DFT results

r2SCAN+rVV10 run on RbNa₂AgBr₄ (Cmcm, #63) finished: density of states effective mass for electrons = 0.37 m₀, effective density of states for electrons at T = 300 K = 5.7e+18 cm^-3, energy separation to the next conduction band = 0.61 eV, effective hole mass = 2.3 m₀, m_h* (DOS) = 4.6 m₀, 300 K effective density of valence-band states N_V = 2.5e+20 cm^-3
r2SCAN+U run on Rb₂NaNpCl₆ (P2₁/c, #14) finished: unsigned on-site spin magnetic moment (Np, w/ SOC) = 3.57 μ_B, net spin moment with SOC = 3.88 μB per formula unit